First-principles data

When α-In2Se3-like monolayer Ga2Se3 (at -2% biaxial strain, relaxed from a polar start, fourfold metal below and sixfold above) is calculated with r2SCAN+rVV10 (remark: not checked against measurements), the shortest Ga–Se interatomic distance for Ga with 4 neighbours is 2.32 Å, the largest Ga-Se separation within the 4-atom coordination shell of Ga is 2.43 Å, the shortest Ga–Se interatomic distance for Ga with 6 neighbours is 2.48 Å and the largest Ga-Se separation within the 6-atom coordination shell of Ga is 2.68 Å.